Within optB88-vdW+U, Rb2MnF6 [Fm-3m] (-1.6% biaxial strain in the (111) plane) is found to have a computed band-gap energy of 3.66 eV.
Within AM05, Hf2ZrSiO8 [Amm2, orthorhombic] (same cell size and shape as Hf2ZrTiO8) is found to have a computed band-gap energy of 3.18 eV.
Within LDA, HfSiO4 [Cmmm, orthorhombic] ((100)-plane biaxial strain: +2.4%, cell clamped out of plane) is found to have a computed band-gap energy of 1.71 eV. Experiment gives unstrained HfSiO4 (amorphous) a band gap of 6.0 eV.
Within GW (G₀W₀@PBE), MgSnO2 [I4mm, tetragonal] is found to have a computed band-gap energy of 3.14 eV.
Within GW (G₀W₀@PBE), HgZnS2 [P3m1] (-3.6% biaxial strain in the (0001) plane) is found to have a computed band-gap energy of 0.93 eV.
Hf3CN2 [P-3m1] (-1% uniaxial strain along [0001]) was studied in optB88-vdW, where its computed band-gap energy equals 0.00 eV.
Within GGA-PBEsol, a sheet of GeTaVS6 (+6% uniaxial strain in its plane, at right angles to a shortest lattice vector, other dimensions held) is found to have a computed band-gap energy of 0.16 eV.
CdSSe4 [Pmn21, orthorhombic] (+1.6% [100] uniaxial strain) was studied in r2SCAN+D3(BJ), where its computed band-gap energy equals 0.87 eV.
ordered Ge1.5Si1.5N4 [Imm2, orthorhombic] (+2.25% axial strain along [100] at fixed cross-section) was studied in PBE0@PBE, where its computed band-gap energy equals 3.77 eV.
Within WC, ordered Ga0.5Al0.5P0.75Sb0.25 [Pm, monoclinic] is found to have a computed band-gap energy of 0.47 eV.
Within GGA-PBEsol, Cr2SeTe [P4mm] is found to have a computed band-gap energy of 0.00 eV.
SnSi5Ge6 [Pmm2, orthorhombic] was studied in GFN1-xTB (tight binding), where its computed band-gap energy equals 0.29 eV.
InBNP [P3m1, trigonal] ((0001)-plane biaxial strain: -2.4%, cell clamped out of plane) was studied in HSE06, where its computed band-gap energy equals 0.69 eV.
Within GGA-PBEsol, ordered Ge0.25Si0.75 [Pmm2, orthorhombic] (under 1 GPa pressure) is found to have a computed band-gap energy of 0.33 eV.
Within GW (G₀W₀@PBE), tetragonal NaAlH4 is found to have a computed band-gap energy of 7.13 eV.
GeGa4Te7 [P-3m1, trigonal] (-2% [1-100] uniaxial strain) was studied in LDA, where its computed band-gap energy equals 0.00 eV.
Within GGA-PBEsol, alpha-Zr [P63/mmc] (+3% biaxial strain in the (10-10) plane, other dimensions held) is found to have a computed band-gap energy of 0.00 eV. As measured, unstrained Zr (hexagonal, P63/mmc) has a band gap of 0 eV (a metal, no gap).
CoPt4Pd3Si8 [Pm, monoclinic] (+3.6% axial strain along [100] at fixed cross-section) was studied in r²SCAN, where its computed band-gap energy equals 0.00 eV.
Within r²SCAN, Sr3SeTe2 [P-6m2, hexagonal] is found to have a computed band-gap energy of 2.31 eV.
Within HSE06@PBE, K2Na2OI2 [I4/mmm, tetragonal] ((001)-plane biaxial strain: +3.6%, cell clamped out of plane) is found to have a computed band-gap energy of 2.93 eV.
Within RPBE, NaCuTiN2 [P-4m2] is found to have a computed band-gap energy of 1.17 eV.
Within r2SCAN+D3(BJ), Y2Bi2AsCl [P3m1, trigonal] (same cell size and shape as Y2Bi2PCl) is found to have a computed band-gap energy of 0.00 eV.
Within r²SCAN, ordered Zr0.5Ti0.5PdSn [P-4m2, tetragonal] (under 4 GPa pressure) is found to have a computed band-gap energy of 0.58 eV.
Within GGA-PBEsol, In3Al3P2As4 [Cm, monoclinic] (-0.8% equibiaxial strain in (010)) is found to have a computed band-gap energy of 1.00 eV.